PtAl₂ in Fm-3m, boron at an interstitial site, B on the Pt site with the host atom pushed off it, p(B₂H₆) = p(H₂) = 1 bar, assuming no compound formation by RPBE on rescaled r2SCAN geometries (remark: not checked against measurements; the lowest interstitial has a host atom off its site, which may take a high barrier to reach; in the undisturbed crystal it would dissolve less, bind to vacancies much more strongly and perhaps move faster) -> log₁₀ solubility of B (B/host atomic ratio) at 100 °C -13.4, log₁₀ solubility of B (B/host atomic ratio) at 400 °C -4.8